Simulation summary

We ran DFT-r2SCAN on MgTiNb (space group Cmme) and found that its worst-axis ρ_0λ is 38.4 ×10⁻¹⁶ Ω m².